Simulation summary

Calculations on the gas-phase reaction TaF3 → TaF2 + F with PBE0-D3(BJ) yield a Ta-F bond distance to the departing ligand in the reactant complex of 1.828 Å, a total Wiberg-Mayer bond order to the dissociating ligand of 0.94, a relaxed force constant of the breaking bond of 520 N/m, a net Bader charge on the leaving group in the reactant of -0.68 e and an electronic dissociation energy to frozen fragments of 656 kJ/mol.